Simulation summary

Calculations on PtMnF6 [R-3] with r2SCAN+U yield an average QTAIM charge of Mn of 1.74 e, an average QTAIM charge of Pt of 2.05 e and an average QTAIM charge of F of -0.63 e.
With DFT-HSE06, we obtain for MgC2S2O6F6 [R-3] a computed smallest valence-to-conduction band separation at the same k-point of 9.03 eV and a computed E_g^SOC of 8.98 eV.
Calculations on VZn2In [P4/mmm] with DFT-r2SCAN yield an In 5p orbital occupancy per atom of 3.1 and a centroid of the occupied In 5p PDOS (E_F = 0) of -3.81 eV.
With DFT-r2SCAN, we obtain for ZrNBr [R-3m] a bandgap (r2SCAN, SOC not included) of 1.74 eV.